Calculations on oxygen vacancy in amorphous In–Ga–Zn–O (In:Ga:Zn = 1:4:1) (174-atom supercell, sample 1) with HSE06 (relaxed in HSE06) (remark: a learned potential made the glass; not checked against measurements; corrected for the glass's own relaxation; a lower path may be missing) yield a long-range migration barrier from the deepest site (charge +2) of 2.25 eV. With r²SCAN, we obtain for a-Ga2O3 with interstitial H (180-atom supercell, sample 1) (remark: a learned potential made the glass; the activation energy is too high, to judge by measurements) a long-range migration barrier from the deepest site (charge +1) of 1.37 eV. With DD-PBE0, we obtain for hydrogen interstitial defect in a-In-Ga-O, In/Ga = 2/1 (180-atom supercell, sample 3) (remark: a learned potential made the glass; the activation energy is too high, to judge by measurements) a long-range migration barrier from the deepest site (charge +1) of 1.53 eV. With HISS, we obtain for oxygen vacancy in amorphous In–Ga–Zn–O (In:Ga:Zn = 2:1:1) (171-atom supercell, sample 1) (remark: a learned potential made the glass; not checked against measurements; corrected for the glass's own relaxation) a long-range migration barrier from the deepest site (charge +2) of 1.75 eV. Calculations on oxygen vacancy (V_O) in amorphous indium gallium oxide with In:Ga = 1:1 (180-atom supercell, sample 3) with r²SCAN (remark: a learned potential made the glass; not checked against measurements; corrected for the glass's own relaxation) yield a long-range migration barrier from the deepest site (charge +2) of 1.76 eV. With HSE06 (relaxed in HSE06), we obtain for H_i in a-In-Ga-Zn-O (In:Ga:Zn = 1:2:1) (171-atom supercell, sample 6) (remark: a learned potential made the glass; the activation energy is too high, to judge by measurements) a long-range migration barrier from the deepest site (charge +1) of 1.31 eV. Calculations on interstitial H in amorphous InGaZnO4 of low density (4.75 g/cm³) (168-atom sample no. 3) with HISS (remark: a learned potential made the glass; the activation energy is too high, to judge by measurements) yield a long-range migration barrier from the deepest site (charge +1) of 1.92 eV. Calculations on interstitial H in amorphous Ga-Zn oxide (Ga:Zn = 1:1) (162-atom sample no. 5) with HSE (remark: a learned potential made the glass; the activation energy is too high, to judge by measurements) yield a long-range migration barrier from the deepest site (charge +1) of 1.20 eV. With HISS, we obtain for interstitial H in amorphous In-Ga oxide (In:Ga = 1:5) (180-atom sample no. 8) (remark: a learned potential made the glass; the activation energy is too high, to judge by measurements) a long-range migration barrier from the deepest site (charge +1) of 1.26 eV. With HISS, we obtain for hydrogen interstitial defect in a-In-Ga-O, In/Ga = 1/2 (180-atom supercell, sample 8) (remark: a learned potential made the glass; the activation energy is too high, to judge by measurements; the highest saddle's energy is only estimated) a long-range migration barrier from the deepest site (charge +1) of 2.06 eV. Calculations on hydrogen interstitial defect in a-Ga-Zn-O, Ga/Zn = 1/2 (156-atom supercell, sample 4) with HISS (remark: a learned potential made the glass; the activation energy is too high, to judge by measurements) yield a long-range migration barrier from the deepest site (charge +1) of 1.60 eV. With DD-PBE0, we obtain for H_i in a-In-Ga-Zn-O (In:Ga:Zn = 1:3:2) (168-atom supercell, sample 6) (remark: a learned potential made the glass; the activation energy is too high, to judge by measurements) a long-range migration barrier from the deepest site (charge +1) of 1.22 eV. Calculations on oxygen vacancy in amorphous In–Ga–Zn–O (In:Ga:Zn = 3:1:1) (168-atom supercell, sample 3) with HSE06 (relaxed in HSE06) (remark: a learned potential made the glass; not checked against measurements; the highest saddle's energy is only estimated) yield a long-range migration barrier from the deepest site (charge +2) of 1.48 eV. With DD-PBE0, we obtain for interstitial H in amorphous In-Ga-Zn oxide (In:Ga:Zn = 3:1:2) (168-atom sample no. 6) (remark: a learned potential made the glass; the activation energy is too high, to judge by measurements; the highest saddle's energy is only estimated; corrected for the glass's own relaxation) a long-range migration barrier from the deepest site (charge +1) of 1.12 eV. With r²SCAN, we obtain for oxygen vacancy (V_O) in amorphous indium zinc oxide with In:Zn = 1:1 (162-atom supercell, sample 1) (remark: a learned potential made the glass; not checked against measurements; corrected for the glass's own relaxation) a long-range migration barrier from the deepest site (charge +2) of 1.04 eV. With HSE06 (relaxed in HSE06), we obtain for H_i in a-In-Ga-Zn-O (In:Ga:Zn = 2:3:1) (174-atom supercell, sample 1) (remark: a learned potential made the glass; the activation energy is too high, to judge by measurements) a long-range migration barrier from the deepest site (charge +1) of 1.38 eV. With HISS, we obtain for a-In2O3 with interstitial H (180-atom supercell, sample 4) (remark: a learned potential made the glass; the activation energy is too high, to judge by measurements) a long-range migration barrier from the deepest site (charge +1) of 1.49 eV. Calculations on H_i in a-In-Ga-Zn-O (In:Ga:Zn = 10:1:1) (177-atom supercell, sample 2) with HSE06 (relaxed in HSE06) (remark: a learned potential made the glass; the activation energy is too high, to judge by measurements) yield a long-range migration barrier from the deepest site (charge +1) of 1.71 eV. Calculations on oxygen vacancy (V_O) in amorphous indium zinc oxide with In:Zn = 2:1 (168-atom supercell, sample 3) with HISS (remark: a learned potential made the glass; not checked against measurements; the highest saddle's energy is only estimated; corrected for the glass's own relaxation; a lower path may be missing) yield a long-range migration barrier from the deepest site (charge +2) of 1.32 eV. With HISS, we obtain for oxygen vacancy in amorphous In–Ga–Zn–O (In:Ga:Zn = 2:1:2) (161-atom supercell, sample 6) (remark: a learned potential made the glass; not checked against measurements; the highest saddle's energy is only estimated; corrected for the glass's own relaxation) a long-range migration barrier from the deepest site (charge +2) of 1.70 eV. Calculations on H_i in a-In-Ga-Zn-O (In:Ga:Zn = 1:1:4) (156-atom supercell, sample 2) with HSE06 (relaxed in HSE06) (remark: a learned potential made the glass; the activation energy is too high, to judge by measurements) yield a long-range migration barrier from the deepest site (charge +1) of 1.46 eV. With HISS, we obtain for oxygen vacancy in amorphous In–Ga–Zn–O (In:Ga:Zn = 5:1:6) (162-atom supercell, sample 2) (remark: a learned potential made the glass; not checked against measurements; corrected for the glass's own relaxation) a long-range migration barrier from the deepest site (charge +2) of 1.66 eV. Calculations on oxygen vacancy (V_O) in amorphous indium gallium oxide with In:Ga = 3:1 (180-atom supercell, sample 5) with HISS (remark: a learned potential made the glass; not checked against measurements; corrected for the glass's own relaxation) yield a long-range migration barrier from the deepest site (charge +2) of 1.97 eV. With HISS, we obtain for hydrogen interstitial defect in a-Ga-Zn-O, Ga/Zn = 2/1 (mean value over samples) (remark: a learned potential made the glass; the activation energy is too high, to judge by measurements) a long-range migration barrier from the deepest site (charge +1) of 1.50 eV. With DD-PBE0, we obtain for hydrogen interstitial defect in a-Ga-Zn-O, Ga/Zn = 1/5 (150-atom supercell, sample 2) (remark: a learned potential made the glass; the activation energy is too high, to judge by measurements) a long-range migration barrier from the deepest site (charge +1) of 1.39 eV. With HSE, we obtain for oxygen vacancy in amorphous In–Ga–Zn–O (In:Ga:Zn = 4:2:3) (168-atom supercell, sample 4) (remark: a learned potential made the glass; not checked against measurements) a long-range migration barrier from the deepest site (charge +2) of 1.31 eV. Calculations on oxygen vacancy in amorphous In–Ga–Zn–O (In:Ga:Zn = 2:1:3) (162-atom supercell, sample 6) with HISS (remark: a learned potential made the glass; not checked against measurements; the highest saddle's energy is only estimated) yield a long-range migration barrier from the deepest site (charge +2) of 1.54 eV. Calculations on H_i in a-In-Ga-Zn-O (In:Ga:Zn = 1:1:2) (162-atom supercell, sample 8) with HSE06 (relaxed in HSE06) (remark: a learned potential made the glass; the activation energy is too high, to judge by measurements) yield a long-range migration barrier from the deepest site (charge +1) of 1.13 eV. With r²SCAN, we obtain for H_i in a-In-Ga-Zn-O (In:Ga:Zn = 2:2:1) (168-atom supercell, sample 2) (remark: a learned potential made the glass; the activation energy is too high, to judge by measurements) a long-range migration barrier from the deepest site (charge +1) of 1.42 eV. Calculations on hydrogen interstitial defect in a-Ga-Zn-O, Ga/Zn = 5/1 (174-atom supercell, sample 8) with HSE (remark: a learned potential made the glass; the activation energy is too high, to judge by measurements) yield a long-range migration barrier from the deepest site (charge +1) of 1.41 eV.